hybrid DFT (HSE06) predicts that C_Se defect in a free-standing 2H-MoSe2 monolayer has a most stable charge state for EF at midgap of 0.00 e, a most positive thermodynamically stable charge of 0.00 e and a lower limit of the stable charge-state range of -1 e.

r2SCAN+rVV10 gives an adatom of W on free-standing monolayer 2H-WSe2 a most stable charge state for EF at midgap of 0.00 e.

dielectric-dependent range-separated hybrid r2SCAN predicts that a vacancy of S beside a vacancy of S in the same plane in free-standing monolayer 1T-HfS2 (remark: a further charge may be stable) has a most stable charge state for EF at midgap of 2 e, a most positive thermodynamically stable charge of 2 e and a lower limit of the stable charge-state range of 0.00 e.

dielectric-dependent range-separated hybrid r2SCAN gives NH-for-S substitution in a free-standing octahedral (1T) SnS2 monolayer a most stable charge state for EF at midgap of 0.00 e and a q of the only stable charge state of 0.00 e.